Calculated properties

r2SCAN run on hexagonal Ru in P6₃/mmc, hexagonal, cleavage fracture on a (0001) plane decorated with Al_Ru substitutional defects, 3.95 Al per nm² or 1 per 4 primitive cells of the plane, neutral cell, cut between atomic planes 2.13 Å apart finished: energy per unit area to pull the two half-crystals rigidly apart by 0.25 Å = 0.444 J m-2, energy per unit area to pull the two half-crystals rigidly apart by 0.45 Å = 1.120 J m-2, energy per unit area to pull the two half-crystals rigidly apart by 0.53 Å = 1.407 J m-2, energy per unit area to pull the two half-crystals rigidly apart by 0.65 Å = 1.836 J m-2, energy per unit area to pull the two half-crystals rigidly apart by 0.9 Å = 2.672 J m-2, energy per unit area to pull the two half-crystals rigidly apart by 1.4 Å = 3.915 J m-2
harmonic transition-state theory on rev-vdW-DF2 run on hydrogen loss from adsorbed Si₂H₆ (Si₂H₆* → SiH₃SiH₂* + H*) on the Mo/Si-terminated (110) slab of tetragonal MoSi₂ (remark: this method missed its lab check on barriers; it probably has a faster way to split) finished: log10 of the probability of reaction per surface impingement from the gas at 300 °C = 0.0
r2SCAN-D4//ωB97X-D3(BJ) run on gas-phase dissociative electron attachment e⁻ + dmbd → CH3C(CH2)C(CH2)2⁻ + H, parent molecule: 2,3-dimethyl-1,3-butadiene (remark: not checked against measurements) finished: thermodynamic threshold energy at 0 K = 3.07 eV
r2SCAN+rVV10 run on clean molybdenum (110) surface, inhibitor layer of 1,2,4-triazole (bound by triazole → C2H3N3*), 1.54 nm² cell, 0.7 molecules per nm² finished: vacuum level relative to the Fermi level, E_vac − EF = 4.41 eV
rev-vdW-DF2 run on H-elimination step cyclo[C(CHCH₂)CHCHCHCH]* → cyclo[C(CHCH)CHCHCHCH]* + H* on an Ir(111) slab (remark: not checked against measurements) finished: energy change of the surface reaction, each species adsorbed on its own = 0.07 eV
ωB97M-V/SMD//B3LYP-D4 run on aqueous reaction Zn(OH)(H₂O)₂-OIn(OH)₂(H₂O) + H₃PO₄ (Zn-O scission, cluster model of In, Ga, Zn or Sn oxide, e.g. IGZO, ITO), 3 further explicit waters, etchant at 1 mol/L, a path on which the metal first binds the new group (remark: this method missed its lab check; includes the metal's uptake of water; the metal may hold too few waters; forms with a further bridge, which can be much lower, were left out) finished: reactant complex (RC) electronic energy relative to infinitely separated reactants = -132.3 kJ/mol, electronic energy of transition state 1 (zinc–oxygen bond formation) referenced to the infinitely separated reactants = -129.6 kJ/mol, electronic energy of the intermediate (bond intact, new non-water ligand on the metal) relative to separated reactants = -163.9 kJ/mol, electronic energy of the second transition state (Zn–O bond breaking) with respect to the isolated reactants = -119.1 kJ/mol, electronic energy of the product complex relative to the isolated reactants = -141.4 kJ/mol
RPBE run on SiO₂ on (001) silicon (model 4), Si dangling bond (backed by three Si, a centre of the Pb family) near the interface, 1.3 Å into the Si from interface 1, total charge 0, reaction: Si• + H2 → Si-H + H (remark: one path at one site in one model; the released atom ends up bonded, not free; the same calculation in HSE06 missed its lab check) finished: IS energy referenced to the separated reactants, neutral dangling bond and gas-phase H₂ = 0.73 eV, energy at the top of the minimum-energy path relative to the unreacted neutral dangling bond and isolated H₂ = 1.18 eV, final-state energy on the reaction path, measured from the unreacted neutral dangling bond and isolated H₂ = 0.80 eV, reaction energy from isolated reactants to isolated products = 1.33 eV
HSE06 on r2SCAN geometries run on amorphous 4:1:1 indium-gallium-zinc oxide, O atom (bonded to 2 Ga and 1 Zn; 2.82 Å from the defect) at an O vacancy holding one H (charge -1; as H on metal; the missing O was bonded to 3 In and 1 Ga; nearest metals In at 2.2 Å, In at 2.2 Å, Ga at 2.6 Å, In at 2.9 Å and In at 3.0 Å) (remark: such values missed their lab check; a learned potential made the glass; metals trap two of the electrons, and in HSE06 such forms are almost never as stable as charge +1; includes a lasting rearrangement of the glass) finished: ¹⁷O quadrupolar coupling constant C_Q = 4.16 MHz